Q: What does one-shot HSE06 on r²SCAN+rVV10 orbitals and geometries give for a freestanding (110)-oriented rutile TiO2 (P42/mnm) film 6 cation layers thick (2×1 lateral cell (38 Å²), no adsorbates, 1 substitutional Ce at Ti sites, dopants in the film centre) (remark: not checked against measurements)?
A: The solution energy (taking up fluorite CeO2 and giving off rutile TiO2) is 1.911 eV per Ce.

Q: What does r²SCAN on r²SCAN+rVV10 geometries give for an unsupported (100) nanosheet comprising 6 cationic layers of orthorhombic Pca21-HfO2 (1×2 surface supercell, polar axis c, bare, 1 Ce on the Hf sublattice per 51 Å² cell, dopants in the middle layers) (remark: not checked against measurements)?
A: The incorporation energy per Ce dopant from fluorite-structure CeO2, with monoclinic HfO2 as by-product is 0.681 eV per Ce and the magnitude of the doping-induced change in the vacuum-level step is 0.10 eV.

Q: What does r²SCAN+rVV10 give for an unsupported (100) nanosheet comprising 6 cationic layers of orthorhombic Pca21-ZrO2 (spontaneous polarization along c, 1×2 cell, bare surfaces, 1 Zr replaced by Ce per 51 Å² cell, dopants in the outermost cation plane) (remark: not checked against measurements)?
A: The incorporation energy per Ce dopant from fluorite-structure CeO2, with monoclinic ZrO2 as by-product is -0.120 eV per Ce and the ΔE_vac(doped) − ΔE_vac(undoped) with ΔE_vac taken as dopant-side face minus far face is -0.20 eV.

Q: What does LDA on r²SCAN+rVV10 geometries give for an unsupported (001) nanosheet comprising 6 cationic layers of m-Hf0.5Zr0.5O2 (P21/c) (Hf and Zr in alternate planes, 2×1 cell, bare, doped with 1 Ce for Hf per 53 Å² cell, dopants in the second cation layer at the face with the lower vacuum level before doping) (remark: not checked against measurements)?
A: The incorporation energy per Ce dopant from fluorite-structure CeO2, with monoclinic HfO2 as by-product is 0.605 eV per Ce and the ΔE_vac(doped) − ΔE_vac(undoped), both taken as the originally higher-E_vac face minus the originally lower one is 0.00 eV.